Calculated properties

Crystal & Case & Theory & Remark & ¹¹⁵In NMR quadrupolar coupling parameter C_Q [MHz] \\
\hline
amorphous In-Ga-O with In:Ga = 1:5 & In atom (bonded to 6 O at 2.08 to 2.36 Å), quenched structure 4, no defects & HSE06 on r2SCAN geometries & such values missed their lab check, which had only other elements; a learned potential made the glass & -146 \\